[r2SCAN+SOC] NbIrCu4 (No. 216), neutral Nb_Cu defect, supercell size: 24 atoms: DOS near EF (about ±0.4 eV) = 0.478 states/eV per atom
[r2SCAN meta-GGA] MgCoAs(010) (No. 62), 7.9 Å thin film: specific surface energy = 1.22 J/m^2
[SOGGA] MgAc2O4(100) (No. 139), 5.9 Å thin film: calculated E_gap = 1.34 eV
[PET-OMAD-S (machine-learned potential)] Ca3PCl3 (No. 221): Hill shear modulus = 30.05 GPa, Young's modulus (Voigt–Reuss–Hill average) = 73.48 GPa, elastic stiffness coefficient c11 = 105.3 GPa, elastic stiffness coefficient c12 = 13.54 GPa, elastic stiffness coefficient c44 = 22.49 GPa, Poisson's ratio (Voigt–Reuss–Hill average) = 0.223
[OFR2] Ca2PdAl3 (No. 194), Sr_Ca defect, 1/12 substitution (remark: doubtful: it includes the strain energy of another functional's geometry): energy of substitution = 0.47 eV
[mBEEF] V2Ir9Ni (P4/mmm), neutral Ni vacancy, 48-atom cell, from the pure elements (remark: doubtful: it includes the strain energy of another functional's geometry): formation energy = 2.00 eV
[HSE06 hybrid DFT] β-W-type Nb3In, Au_In defect, 12.5% Au doping: DOS near EF (about ±0.4 eV) = 0.960 states/eV per atom
[DFT-LDA] germanium(001) (No. 136), 10.0 Å thick hydrogen-passivated film: CBM depth below vacuum = 3.66 eV